First-principles data

## MoP (P-6m2), at 2 GPa
PBEsol results
density of states within about 0.2 eV of the Fermi level: 0.379 states/eV per atom
mean Fermi velocity: 6.362 10⁵ m/s
shear modulus (Hill average): 149.1 GPa
Young's modulus (Hill average): 372.3 GPa
elastic constant C11: 377.7 GPa
elastic constant C12: 139.1 GPa

## cubic Al1 Ru3 (Pm-3n)
AM05 results
remark: doubtful
density of states within about 0.2 eV of the Fermi level: 1.156 states/eV per atom